Simulation summary

ordered Hf₀.₅Zr₀.₅O₂ (space group Pc), H–C complex (Hᵢ–C_O), on the O sublattice with 1 Hf and 2 Zr neighbours, average bond length 2.11 Å, total magnetization 0 μB for q = +1 and 1 μB for q = 0
functional: r2SCAN + one-dimensional multiphonon theory with HSE06 coupling
remark: a lower electronic state was found; one charge is never the lowest (negative U); the carrier changes its orbital on the way; one vibration describes it poorly; from an extrapolated curve; near or past the s-wave limit, so it only shows fast capture; such values missed their lab check badly, and real capture can be far faster
electron capture cross-section σn at room temperature via direct multiphonon emission, defect charge q = +1 before capture: 1.1e-14 cm²